1. orthorhombic Gd₃BiO₄Br₄ in Amm2: r2SCAN+rVV10 mean net atomic charge of Gd from Bader analysis 2.11 e, mean net atomic charge of Bi from Bader analysis 1.89 e, mean net atomic charge of O from Bader analysis -1.33 e, mean net atomic charge of Br from Bader analysis -0.73 e
2. triclinic MoGaAl in P1: r2SCAN meta-GGA mean interband ε″ (800–2500 nm) 30